First-principles data

## AlGaInP₃ (Imm2)
PET-OMAD-S (machine-learned potential) results
energy of formation: -0.38 eV per atom

## TiHfC2 (P4/mmm)
DFT (r2SCAN) results
energy of formation: -1.03 eV per atom